SCAN predicts that Ta2Nb2As7P (P1, #1) (remark: doubtful: it includes the strain energy of another functional's geometry) has an energy of mixing from TaNbAs4 and TaNbP4 in the Cm structure of 7.394 meV/atom.
TM predicts that Ta2Nb2As3P5 (P1, #1) (remark: doubtful: it includes the strain energy of another functional's geometry) has an energy of mixing from TaNbAs4 and TaNbP4 in the Cm structure of 15.16 meV/atom.